DFT results

Task: estimate the r2SCAN+rVV10 result for Mg₂HgZnSe₄ (I4̄2m).
Answer: lattice thermal conductivity along a at 300 K by the Boltzmann equation in r2SCAN 2.49 W/(m K), lattice thermal conductivity along b at 300 K by the Boltzmann equation in r2SCAN 2.49 W/(m K), lattice thermal conductivity along c at 300 K by the Boltzmann equation in r2SCAN 2.08 W/(m K), free path beyond which half of the heat is carried at 300 K by the Boltzmann equation in r2SCAN 33.5 nm, mean lattice thermal conductivity with one isotope of each element at 300 K by the Boltzmann equation in r2SCAN 2.41 W/(m K) and share of the heat-carrying phonons' scattering that is by four-phonon collisions at 300 K by the Boltzmann equation in r2SCAN 25.3 %

Q: What does DFT (r2SCAN) give for CuVF₆ (P1̄) (remark: without scattering by spins)?
A: The lattice thermal conductivity along a at 300 K by the Boltzmann equation in r2SCAN is 4.13 W/(m K), the lattice thermal conductivity along b at 300 K by the Boltzmann equation in r2SCAN is 3.17 W/(m K), the lattice thermal conductivity along c at 300 K by the Boltzmann equation in r2SCAN is 6.10 W/(m K), the mean lattice thermal conductivity with one isotope of each element at 300 K by the Boltzmann equation in r2SCAN is 4.10 W/(m K) and the lattice thermal conductivity in its best direction at 300 K by the Boltzmann equation in r2SCAN is 6.11 W/(m K).

Q: What does DFT (r2SCAN) give for BeSnP₂ (I4̄2d)?
A: The lattice thermal conductivity along a at 300 K by the Boltzmann equation in r2SCAN is 36.96 W/(m K), the lattice thermal conductivity along b at 300 K by the Boltzmann equation in r2SCAN is 36.96 W/(m K), the lattice thermal conductivity along c at 300 K by the Boltzmann equation in r2SCAN is 33.02 W/(m K), the free path beyond which half of the heat is carried at 300 K by the Boltzmann equation in r2SCAN is 431.6 nm, the mean lattice thermal conductivity with one isotope of each element at 300 K by the Boltzmann equation in r2SCAN is 42.16 W/(m K) and the share of the heat-carrying phonons' scattering that is by four-phonon collisions at 300 K by the Boltzmann equation in r2SCAN is 6.7 %.

Q: What does DFT (r2SCAN) give for wurtzstannite Cu₂ZnGeS₄?
A: The lattice thermal conductivity along a at 300 K by the Boltzmann equation in r2SCAN is 8.95 W/(m K), the lattice thermal conductivity along b at 300 K by the Boltzmann equation in r2SCAN is 7.57 W/(m K), the lattice thermal conductivity along c at 300 K by the Boltzmann equation in r2SCAN is 9.20 W/(m K), the free path beyond which half of the heat is carried at 300 K by the Boltzmann equation in r2SCAN is 172.6 nm, the mean lattice thermal conductivity with one isotope of each element at 300 K by the Boltzmann equation in r2SCAN is 8.67 W/(m K) and the share of the heat-carrying phonons' scattering that is by four-phonon collisions at 300 K by the Boltzmann equation in r2SCAN is 13.9 %.